DFT results

trigonal Au2Ta3C2(10-10) slab (space group P-3m1, trigonal) by DFT-r2SCAN (remark: on (10−10), O next to Ta, H to Au and Ta) => dissociation barrier of adsorbed H2O (r2SCAN) 0.31 eV, ETS(H2O dissociation, r²SCAN) -0.67 eV
ikunolite (Bi4S3) (space group R-3m, rhombohedral), (0001) surface plane by DFT-r2SCAN (remark: on the S side of (0001), O next to Bi, H to S) => dissociation barrier of adsorbed H2O (r2SCAN) 1.06 eV, r²SCAN barrier height Eb for dissociative chemisorption of gaseous H2O 0.89 eV, final-state energy for H2O dissociation onto adjacent sites (r2SCAN) 0.80 eV, ETS(H2O dissociation, r²SCAN) 0.89 eV
trigonal In3Ni2(11-20) slab (space group P-3m1, trigonal) by DFT-r2SCAN (remark: on (11−20), O next to In, H to Ni) => dissociation barrier of adsorbed H2O (r2SCAN) 0.84 eV, r²SCAN barrier height Eb for dissociative chemisorption of gaseous H2O 0.54 eV, final-state energy for H2O dissociation onto adjacent sites (r2SCAN) -0.37 eV, ETS(H2O dissociation, r²SCAN) 0.54 eV
rhombohedral Au7Ta6C4(0001) slab (space group R-3m, rhombohedral) by DFT-r2SCAN (remark: on (0001), next to Au) => dissociation barrier of adsorbed H2O (r2SCAN) 1.62 eV, r²SCAN barrier height Eb for dissociative chemisorption of gaseous H2O 1.38 eV, final-state energy for H2O dissociation onto adjacent sites (r2SCAN) 1.07 eV, ETS(H2O dissociation, r²SCAN) 1.38 eV
orthorhombic MoTaBC(010) slab (space group Cmcm, orthorhombic) by DFT-r2SCAN (remark: on (010), O next to Ta, H to C and Ta) => dissociation barrier of adsorbed H2O (r2SCAN) 0.51 eV, ETS(H2O dissociation, r²SCAN) -0.34 eV
orthorhombic Tc2P(101) slab (space group Pnma, orthorhombic) by DFT-r2SCAN (remark: on (101), nearest to Tc) => dissociation barrier of adsorbed H2O (r2SCAN) 0.49 eV, ETS(H2O dissociation, r²SCAN) -0.19 eV, final-state energy for H2O dissociation onto adjacent sites (r2SCAN) -1.45 eV
trigonal Zr5N6(0001) slab (space group P-3m1, trigonal) by DFT-r2SCAN (remark: on (0001), O next to Zr, H to N and Zr) => dissociation barrier of adsorbed H2O (r2SCAN) 0.47 eV, ETS(H2O dissociation, r²SCAN) -0.02 eV
monoclinic GaIn13MnMgLiAs16(011) slab (space group C2, monoclinic) by DFT-r2SCAN (remark: on the MgIn3As4 side of (011), O next to In, H to As) => dissociation barrier of adsorbed H2O (r2SCAN) 0.96 eV, ETS(H2O dissociation, r²SCAN) -0.16 eV, final-state energy for H2O dissociation onto adjacent sites (r2SCAN) -0.26 eV
tetragonal Au2RuReNb2(001) slab (space group P4mm, tetragonal) by DFT-r2SCAN (remark: on the second side of (001), next to Au) => dissociation barrier of adsorbed H2O (r2SCAN) 1.27 eV, r²SCAN barrier height Eb for dissociative chemisorption of gaseous H2O 1.02 eV, final-state energy for H2O dissociation onto adjacent sites (r2SCAN) 0.61 eV, ETS(H2O dissociation, r²SCAN) 1.02 eV
TcCu49Ge6 (space group Pmm2), (001) surface by DFT-r2SCAN (remark: on the TcCu4Ge2 side of (001), next to Tc) => dissociation barrier of adsorbed H2O (r2SCAN) 0.67 eV, ETS(H2O dissociation, r²SCAN) -0.11 eV, final-state energy for H2O dissociation onto adjacent sites (r2SCAN) -1.19 eV
orthorhombic IrMgGe(101) slab (space group Pnma, orthorhombic) by DFT-r2SCAN (remark: on (101), nearest to Ir and Mg) => dissociation barrier of adsorbed H2O (r2SCAN) 0.42 eV, ETS(H2O dissociation, r²SCAN) -0.72 eV, final-state energy for H2O dissociation onto adjacent sites (r2SCAN) -1.66 eV
perovskite AlTi3C(100) slab by DFT-r2SCAN (remark: on the TiAl side of (100), O next to Ti, H to Al and Ti) => dissociation barrier of adsorbed H2O (r2SCAN) 0.61 eV, final-state energy for H2O dissociation onto adjacent sites (r2SCAN) -1.59 eV, ETS(H2O dissociation, r²SCAN) -0.32 eV
orthorhombic AlPt8Pd4Ni(117) slab (space group Amm2, orthorhombic) by DFT-r2SCAN (remark: on the second side of (117), O next to Al, H to Pt) => dissociation barrier of adsorbed H2O (r2SCAN) 0.48 eV, ETS(H2O dissociation, r²SCAN) -0.21 eV, final-state energy for H2O dissociation onto adjacent sites (r2SCAN) -0.78 eV
monoclinic La3PbSb4Se4S8(001) slab (space group Pm, monoclinic) by DFT-r2SCAN (remark: on the Pb side of (001), O next to La and Pb, H to S) => dissociation barrier of adsorbed H2O (r2SCAN) 1.10 eV, r²SCAN barrier height Eb for dissociative chemisorption of gaseous H2O 0.49 eV, final-state energy for H2O dissociation onto adjacent sites (r2SCAN) 0.10 eV, ETS(H2O dissociation, r²SCAN) 0.49 eV
cubic Pt7Ni(111) slab (space group Fm-3m, cubic) by DFT-r2SCAN (remark: on the NiPt3 side of (111), O next to Ni, H to Pt) => dissociation barrier of adsorbed H2O (r2SCAN) 1.01 eV, r²SCAN barrier height Eb for dissociative chemisorption of gaseous H2O 0.29 eV, ETS(H2O dissociation, r²SCAN) 0.29 eV
monoclinic Be2Ta3B4(001) slab (space group C2/m, monoclinic) by DFT-r2SCAN (remark: on the Be side of (001), O next to Be and Ta, H to Ta) => dissociation barrier of adsorbed H2O (r2SCAN) 0.21 eV, ETS(H2O dissociation, r²SCAN) -0.63 eV